First-principles data

r2SCAN run on Na2CdSiO4 in C222_1, neutral He_i defect, 32 atoms per supercell finished: largest shift of a host atom = 0.510 Å
LDA run on GaAl4As5 in Imm2, neutral Ga interstitial, 30-atom cell finished: largest shift of a host atom = 0.182 Å
PBEsol run on SiGe in P3m1, neutral H interstitial, 32-atom cell finished: largest shift of a host atom = 0.437 Å
PBE+D3(BJ) run on NbWS3Se in P3m1, neutral H interstitial, 24-atom cell finished: largest shift of a host atom = 0.038 Å
PBEsol run on ScAl3C3 in P6_3/mmc, neutral O_i defect, 42 atoms per supercell finished: largest shift of a host atom = 0.254 Å
PBEsol run on GeSiO4 in C222_1, neutral Si_i defect, 24 atoms per supercell finished: largest shift of a host atom = 0.810 Å
PBE+D3(BJ) run on 2H-TaS2 in P63/mmc, neutral N interstitial, 24-atom cell finished: largest shift of a host atom = 0.765 Å
PBEsol run on stishovite (SiO2) in P42/mnm, neutral H interstitial, 24-atom cell finished: largest shift of a host atom = 0.203 Å
r2SCAN run on Ge4STe3 in Cm, neutral Ge_i defect, 32 atoms per supercell finished: largest shift of a host atom = 2.075 Å
r2SCAN run on Mg2Zr3O8 in P6_3mc, neutral O_i defect, 26 atoms per supercell finished: largest shift of a host atom = 0.427 Å
PBEsol run on spinel nickel germanate, neutral H_i defect, 28 atoms per supercell finished: largest shift of a host atom = 0.270 Å
PBE run on InGaPAs in Cm, neutral P_i defect, 36 atoms per supercell finished: largest shift of a host atom = 1.319 Å
PBEsol run on Li3Ag in Fm-3m, neutral H_i defect, 32 atoms per supercell finished: largest shift of a host atom = 0.310 Å
PBE run on NiAs-type PtSn, neutral O_i defect, 32 atoms per supercell finished: largest shift of a host atom = 0.433 Å
PBE run on orthorhombic platinum silicide in Pnma, neutral Pt_i defect, 32 atoms per supercell finished: largest shift of a host atom = 0.376 Å
PBE+D3(BJ) run on Hf3S4Se2 in P-3m1, neutral Cu_i defect, 36 atoms per supercell finished: largest shift of a host atom = 0.157 Å